{"formula": "LuGa₂", "sg": "P6/mmm", "xc": "hybrid DFT (HSE06)", "formation energy [eV per atom]": -0.62}
{"formula": "Nb₃TaVN₅", "sg": "Cm", "case": "biaxially strained by +2% in the (001) plane", "xc": "DFT (r2SCAN)", "volume [Å³ per atom]": 10.7}
{"formula": "MgNa₂SnS₄", "sg": "I-4", "case": "same cell size and shape as MgNa₂SnSe₄", "xc": "DFT-PBEsol", "elastic constant C13 [GPa]": 11.74, "elastic constant C33 [GPa]": 13.68, "elastic constant C44 [GPa]": 14.64, "Poisson's ratio (Hill average)": 0.225, "longitudinal speed of sound in a polycrystal [km/s]": 3.478, "transverse speed of sound in a polycrystal [km/s]": 2.071}
{"formula": "In₃Bi₃Se₇S", "sg": "R3m", "case": "biaxially strained by +2.25% in the (11-20) plane", "xc": "DFT (r2SCAN)", "volume [Å³ per atom]": 30.6}